DFT results

Ba substituting for K in KAuBr6 (P-1) (1 in 4) was studied in hybrid DFT (HSE06), where its calculated largest spacing between adjacent energy levels near the Fermi level equals 2.267 eV and its calculated E_gap (HOMO-LUMO) equals 0.000 eV.
Experimentally, Co2NdB2 (I4/mmm) has a saturation moment per atom of 0.252 μB. Co2NdB2 (I4/mmm) was studied in hybrid DFT (HSE06), where its net magnetic moment μ equals 0.63 μB per atom.
Within DFT-LDA, a Cd dopant on an Al site (CdAl) (site 1 of 3) in Al6CuPt (Pmmm) (1 of 24 replaced) is found to have a DOS near EF (about ±0.4 eV) of 0.378 states/eV per atom.
A Ca dopant on a Sr site (CaSr) in TaSr6O8 (Fm-3m) (1 of 12 replaced) was studied in r²SCAN+SOC (remark: doubtful: it includes the strain energy of another functional's geometry), where its energy of substitution equals -0.14 eV.
A (010)-oriented surface of Al2Ga2PSb3 (Cm) (10.5 Å thin film) was studied in hybrid DFT (HSE06), where its electron affinity equals 4.10 eV.
Within r²SCAN+rVV10, a Fe dopant on a vanadium site (Fe_V) in VTiZr2N4 (R3m) (1 of 4 replaced) (remark: doubtful: it includes the strain energy of another functional's geometry) is found to have an energy of substitution of 1.22 eV.
A neutral Sb vacancy (VSb) (site 1 of 2) in B2PSb (R3m) (calculated in a cell of 32 atoms) was studied in DFT-LDA, where its M_tot per cell equals 0.998 μB and its maximum spin magnetic moment on a single atom equals 0.245 μB.
The (110) surface of AgAu3Sn (C2/c) (9.1 Å film) was studied in optB88-vdW, where its workfunction equals 4.65 eV.